Simulation summary

[rev-vdW-DF2] O penetration into IrAl(110) (Al/Ir termination), 2.0 O atoms/nm², from its most stable site on the surface to that up to 2.15 Å deep (remark: not checked against measurements): overall activation energy (no ZPE) = 3.54 eV, zero-point energy correction to the barrier = -0.02 eV, pre-exp. factor (300 °C) = 8.4e+12 s⁻¹
[r²SCAN] low-density non-crystalline InGaZnO4 (mass density 5.24 g/cm³), O atom (bonded to 2 Ga and 1 Zn; 3.05 Å from the defect) at an O vacancy (charge 0; the missing O was bonded to 1 In, 1 Ga and 1 Zn; nearest metals Zn at 1.7 Å, In at 1.7 Å, Ga at 2.8 Å, In at 3.1 Å and Ga at 3.3 Å) (remark: not checked against measurements; a learned potential made the glass; with the core hole its sign may differ): O 1s binding energy shift in the initial-state approximation, relative to the O mean in the pristine film = 0.60 eV, change in the atom's initial-state O 1s binding energy on introducing the defect = 0.19 eV